Simulation summary

A neutral Zr vacancy (site 2 of 4) in CaPb3Zr4O12 [P1] (40-atom cell, from the pure elements) was studied in PET-OMAD-S (machine-learned potential), where its formation energy equals 13.06 eV.

Ge_Sn⁰ (site 2 of 3) in Sn₃Ge₂Si₃ [Pmm2] (32-atom cell, μi = μi(pure element)) was studied in PBEsol, where its formation energy equals -0.15 eV.